DFT results

Compound, System, Method, Remark, "Activated-complex energy relative to an isolated uncharged dangling bond, H2 in vacuum and a hole at the Si0.75Ge0.25 valence-band top [eV]", "Energy of the final state with respect to the bare neutral dangling bond, a free H2 molecule and a hole at the Si0.75Ge0.25 valence band maximum [eV]"
Ge-centred dangling bond with Si₂Ge back-bonds near the SiO2/Si0.75Ge0.25(001) interface with Si0.75Ge0.25 at its own relaxed lattice constant, "0.9 Å into the Si0.75Ge0.25 from interface 1, total charge +1, reaction: Ge-H + H on an anion → bare Ge + H2", HISS, one path at one site in one model; the same calculation in HSE06 missed its lab check, 0.49, 0.02